the Si–Si bond-breaking reaction of Si(SiH$_3$)F$_2$-SiH$_3$, a cluster model for silicon, with HF plus HCl in water (associative route in 1 M pre-associated etchant with 3 extra explicit solvent waters) was studied in ωB97M-V/C-PCM//B3LYP-D4 (remark: this method missed its lab check; the change with temperature is unreliable), where its base-10 logarithm of the per-bond Eyring rate in s⁻¹ at 80 °C and a pre-associated etchant concentration of 1 mol L⁻¹ equals -7.8.

Within r²SCAN-D4/SMD//B3LYP-D4, the aqueous oxidation of the Si-H bond of Si(OSiH3)(SiH3)(OH)-H (a cluster model of silicon with oxygen) by peracetic acid (stepwise oxidative pathway, 1 M etchant, 3 added explicit waters) (remark: this method missed its lab check; the change with temperature is unreliable) is found to have a log10 k (Eyring, per bond, k in s⁻¹, 80 °C, 1 M etchant) of 3.9.

Within ωB97M-V/C-PCM//B3LYP-D4, the aqueous cleavage of the Ga-As bond of Ga(OH)2(H2O)-AsH2 (a cluster model of GaAs) by HBr (3 further explicit waters, etchant at 1 mol/L, its parts already together, a path on which the metal first binds the new group) (remark: this method missed its lab check; the change with temperature is unreliable; the metal has fewer neighbors than in many solids, so may react far more easily than its film; the metal may hold too few waters; ωB97M-V's barriers on metals are below measured ones) is found to have a base-10 logarithm of the per-bond Eyring rate in s⁻¹ at 80 °C and a pre-associated etchant concentration of 1 mol L⁻¹ of -0.7.

the aqueous cleavage of the Al-N bond of [Al(OH)3-NH2]⁻ (a cluster model of AlN in an alkali) by HF (3 further explicit waters, etchant at 1 mol/L, a path on which the metal first binds the new group) was studied in DLPNO-CCSD(T)/CBS//B3LYP-D4 plus ωB97M-V/SMD solvation (remark: this method missed its lab check; the change with temperature is unreliable; the metal has fewer neighbors than in many solids, so may react far more easily than its film; the metal may hold too few waters; ωB97M-V's barriers on metals are below measured ones), where its log10 k (Eyring, per bond, k in s⁻¹, 80 °C, 1 M etchant) equals 11.7.